compound & symmetry & system & method & remark & result & experiment \\
\hline
Na3Cu3SeS2 & Cmcm & - & r2SCAN+rVV10 & - & shear modulus 28 GPa & - \\
Al3FeN4 & P6_3mc & temperature: 300 & r2SCAN meta-GGA & without scattering by spins & lattice thermal conductivity in its best direction at 300 K by the Boltzmann equation in r2SCAN 121.09 W/(m K); mean lattice thermal conductivity with one isotope of each element at 300 K by the Boltzmann equation in r2SCAN 120.07 W/(m K); lattice thermal conductivity along a at 300 K by the Boltzmann equation in r2SCAN 117.01 W/(m K); lattice thermal conductivity along b at 300 K by the Boltzmann equation in r2SCAN 117.01 W/(m K); lattice thermal conductivity along c at 300 K by the Boltzmann equation in r2SCAN 121.09 W/(m K) & - \\
SnIn22ZnO32 & R3m & - & r2SCAN+rVV10 & - & volume 13.9 Å³ per atom & - \\
hafnium oxide & Pbcn & compare: structure & RPBE & - & band gap in RPBE 4.57 eV & HfO2 (monoclinic, P21/c): band gap 5.7 eV \\